DFT results

According to HSE06, cubic zinc peroxide has a V/N of 9.7 Å^3/atom. At the LDA against the same mixture relaxed again level, HfGe [Fm-3m] (compare: mixture) shows a formation energy with respect to competing phases (LDA) of 69 meV per atom. According to r²SCAN+rVV10, NiNb7S16 [P21/m] has a maximum local magnetic moment of 0.43 μB, a saturation magnetisation μ_0M_s of 0.00 T and an energetic preference for ferromagnetism over the lowest-lying alternative ordering of -17.7 meV per magnetic atom. At the r²SCAN level, tetragonal Ir1 La1 [I41md] shows a calculated band gap E_g of 0.00 eV.